First-principles data

Crystal & Space group & Case & Functional & Remark & Formation enthalpy [eV] \\
\hline
Cs$_{2}$UO$_{2}$Cl$_{4}$ & C2/m & neutral U vacancy, 36-atom cell, from the pure elements & r²SCAN & doubtful: it includes the strain energy of another functional's geometry & 16.20 \\
TaNb$_{2}$N$_{3}$ & Imm2 & neutral Ta vacancy, 24-atom cell, from the pure elements & r²SCAN & - & 4.05 \\
CdHgSSe & Cm & neutral Cd on the Hg site (next to 3 S and 1 Se), 32-atom cell, from the pure elements & PBEsol+D3 & doubtful: it includes the strain energy of another functional's geometry & -0.57 \\
ordered MgS$_{0.5}$Te$_{0.5}$ & R3m & neutral Cu interstitial defect, 64-atom cell, from the pure elements & LDA & doubtful: it includes the strain energy of another functional's geometry & 2.20 \\
Ta$_{2}$MoCo$_{8}$Ni & P3m1 & neutral Ni on the Co site (next to 7 Co, 1 Mo, 1 Ni and 3 Ta), 36-atom cell, from the pure elements & GGA-PBEsol & - & -0.09 \\
RbKAuSb & Ama2 & neutral H interstitial defect, 32-atom cell, from the pure elements & PET-OMat-S (machine-learned potential) & - & 0.76 \\
Pb$_{7}$S$_{5}$Se$_{2}$ & R$\bar{3}$m & neutral Pb vacancy (site 3 of 4), 42-atom cell, from the pure elements & GGA-PBEsol & - & 2.16 \\
Ti$_{8}$CO$_{4}$ & P$\bar{4}$m2 & neutral Ti self-interstitial, 26-atom cell, from the pure elements & MS-PBEl & doubtful: it includes the strain energy of another functional's geometry & 5.86 \\